Calculated properties

Within HSE06 hybrid DFT, TaSrF$_{7}$ (space group P2$_{1}$/m, no. 11) is found to have a volume of 13.5 Å3/atom.
The (11$\bar{2}$0) surface plane of V$_{2}$Ti$_{2}$C$_{3}$N (space group R$\bar{3}$m, no. 166) (7.4 Å thick layer) was studied in r2SCAN meta-GGA, where its surface energy σ equals 3.32 J m⁻².
Within N12, an Au-for-Ga substitution in AlGaCuHf (space group Pmmm, no. 47) (1-in-8 replacement) is found to have a near-Fermi-level density of states (DOS, window half-width ≈ 0.4 eV) of 0.401 states/eV per atom.
The (001) surface plane of Cu$_{4}$Y (space group I4/mmm, no. 139) (6.7 Å thick layer) was studied in HISS, where its near-Fermi-level density of states (DOS, window half-width ≈ 0.2 eV) equals 0.323 states/eV per atom.
Within DFT (PBEsol), the (110) surface of Cs2KNiF6 (space group Fm-3m) (12.5 Å film) (remark: doubtful) is found to have a CBM depth below vacuum of 4.90 eV.
A (101) thin film of CdO (t ≈ 10 Å, outermost Cd atoms replaced with Mg) was studied in HISS, where its theoretical band gap equals 2.97 eV.
Within WC, the (11-20) surface of In4GaTe3Se2 (space group R-3m) (4.2 Å film) is found to have a workfunction of 4.60 eV.
Within r2SCAN+SOC, the (001) surface plane of ZnHf$_{2}$C (space group Cmcm, no. 63) (8.9 Å thick layer) is found to have a workfunction of 4.00 eV.